According to r2SCAN, tetragonal PtGd2RaO5 (P4/mbm) has a total magnetic moment per atom of 0.00 μ_B/atom.

At the r2SCAN level, Au8In2Bi (P-1) shows a C_abs/V of a small sphere in water (400–700 nm) of 17 μm²/μm³ and a C_abs/V of a small sphere in water (700–1350 nm) of 2.7 μm²/μm³.

At the r2SCAN+rVV10 level, rhombohedral Bi3As (R3m) shows a shear modulus μ of 17.7 GPa, a modulus of elasticity of 46.2 GPa, a Poisson's ratio (μ) of 0.30, a mass density of 9.21 g/cc, an incompressibility K of 34.8 GPa and a universal anisotropy index (5G_V/GR + KV/KR − 6) of 2.5.

At the r2SCAN level, Ba2Pt4AuAs3 (P-4m2) shows an intensity reflection coefficient at 450 nm of 42 %, an intensity reflection coefficient at 550 nm of 51 %, an intensity reflection coefficient at 633 nm of 48 % and an intensity reflection coefficient at 650 nm of 46 %.

At the r2SCAN level, hexagonal AlGaTi4O2 (P-6m2) shows an unscreened Drude plasma energy of 2.83 eV, a lowest of the three principal unscreened plasma energies of 2.20 eV, a lowest volume plasmon energy Ep of 15.43 eV, a solar absorptivity of the opaque material of 44 %, a visible light transmission (VLT) through a 10 nm film of 20 % and a hyperbolic window width of 0.00 eV.

According to r2SCAN, tetragonal Mn3Ti5 (P4/mmm) has a Ti 3d electron count per atom (filled states) of 2.9, an occupied Ti 3d band center relative to the Fermi level of -1.65 eV, a Mn 3d electron count per atom (filled states) of 6.0 and an occupied Mn 3d band center relative to the Fermi level of -1.60 eV.

At the r2SCAN level, the 119Sn nuclear gamma resonance (NGR) spectrum of tetragonal SnAg2YS4 (I-4m2) shows a Sn IS vs. CaSnO3 or SnO2 of 2.88 mm/s, a Mössbauer quadrupole splitting of tin of 0.03 mm/s, a principal component of the electric field gradient at the tin site of -0.40 ×10²¹ V/m² and a Sn quadrupolar asymmetry parameter ηQ of 0.09.

According to r2SCAN+rVV10, triclinic C14H17Cl3CuN2O2 (P-1) has a total magnetic moment per atom of 0.00 μ_B/atom.